When an In atom (bonded to 5 O; 3.75 Å from the defect) at an O vacancy holding one H (charge +1; as H on metal; the missing O was bonded to 2 In and 2 Ga; nearest metals In at 2.2 Å, Ga at 2.4 Å, Ga at 2.4 Å, In at 2.8 Å and Ga at 3.4 Å) in a-In-Ga-O (cation ratio In:Ga = 1:1) is calculated with HSE06 on r²SCAN geometries (remark: such values missed their lab check, which had only other elements; a learned potential made the glass; the sign means little, as η is near 1), the quadrupole coupling C_Q of ¹¹⁵In is -287 MHz.

When an In atom (bonded to 6 O; 3.87 Å from the defect) at interstitial H (charge -1; as H on metal; nearest metals Ga at 1.8 Å, Zn at 1.8 Å, Zn at 2.0 Å, Ga at 2.7 Å and In at 3.5 Å) in amorphous InGaZnO4 (cooled at 270 K/ps) is calculated with LAK on r²SCAN geometries (remark: such values missed their lab check, which had only other elements; a learned potential made the glass; usually not the lowest form at this charge), the quadrupole coupling C_Q of ¹¹⁵In is 185 MHz.

We ran r2SCAN meta-GGA on an In atom (bonded to 6 O at 2.06 to 2.53 Å) in amorphous In-Ga-Zn-O (In:Ga:Zn = 3:1:2) (defect-free quenched configuration #6) (remark: such values missed their lab check, which had only other elements; a learned potential made the glass) and found that its quadrupole coupling C_Q of ¹¹⁵In is -110 MHz and its field-gradient asymmetry η is 0.68.

We ran LAK on r²SCAN geometries on an In atom (bonded to 6 O; to 5 O without the defect; 3.20 Å from the defect) at interstitial H (charge -1; as H on metal; nearest metals Zn at 1.6 Å, In at 1.9 Å, Zn at 2.4 Å, Zn at 2.7 Å and In at 2.8 Å) in amorphous In-Zn oxide (In:Zn = 1:1) (remark: such values missed their lab check, which had only other elements; a learned potential made the glass; usually not the lowest form at this charge) and found that its quadrupole coupling C_Q of ¹¹⁵In is -186 MHz.